Calculations on AgCr3O8 in #12 (start: r²SCAN) with spin-polarised G₀W₀@r2SCAN (with r2SCAN+U's spin-orbit coupling added) yield a r2SCAN+G0W0 band gap with SOC of 2.15 eV, a splitting between majority- and minority-spin CBMs in r²SCAN-based G0W0 with spin-orbit interaction of 0.00 eV and a spin-orbit-corrected offset of the lowest empty d level above E_C in single-shot GW starting from r2SCAN of 0.00 eV. With r2SCAN+rVV10, we obtain for the (100) surface of lithium trisilicate (Li2Si3O7) in #57 an ionization potential (semilocal DFT) of 8.08 eV and a semi-local DFT electron affinity (EA) of 2.16 eV. With r2SCAN, we obtain for a Cr2MgSe4(110) slab in #227 a surface formation energy of 0.8 J m-2. With r2SCAN, we obtain for In2Mg7 in #12 a density ρ of 3.29 g/cc, an energy relative to the most stable decomposition products of 16 meV per atom, a cohesive energy of 1.95 eV atom⁻¹ and a N(E_F) of 0.38 per eV per atom. With r2SCAN, we obtain for a Bi4InPd15(115) slab in #123 a surface formation energy of 0.9 J m-2. Calculations on B18Ba2Sr in #123 with r2SCAN yield a formation energy of -0.5 eV atom⁻¹. With the study of a defect (r2SCAN, against HSE06's band edges), we obtain for a substitutional boron impurity (BC) in diamond (carbon) a dopant E_form (mid-gap Fermi level) of -0.51 eV. Calculations on Ti2Ta2C3 in C2/m with r2SCAN yield a K_0 of 233 GPa. Calculations on Ag2CdSiSeS3 in Cm with HSE06 yield a calculated electronic band gap of 1.9 eV. With r2SCAN, we obtain for Bi8Ni7VY8 in #216 a K_0 of 83 GPa. With r2SCAN, we obtain for GdAuZn2 in Cmcm a shear modulus of 31 GPa and a tensile modulus of 85 GPa. With r2SCAN+rVV10, we obtain for Ba2Sr6Ni in Fm-3m an equilibrium crystal shape (ECS) elongation of 1, a flatness of the Wulff polyhedron of 1, a weighted surface energy γ̄ (Wulff shape) of 0.382 J m-2, a formation energy at a particle size of 5 nm of 0.173 eV atom⁻¹ and a Wulff shape sphericity Ψ of 0.92. With r2SCAN, we obtain for a Ta8Zn(100) slab in #139 a surface formation energy of 2.6 J m-2. With r2SCAN+D4, we obtain for a Hf3S2(001) slab in #139 a work function of 3.8 eV. With r2SCAN, we obtain for Hg3SeTe2 in #9 a calculated electronic band gap of 0.0 eV. Calculations on MgAl2GeN4 in Pmn21 with DD-RSH-CAM yield a calculated DD-RSH-CAM band gap of 5.66 eV.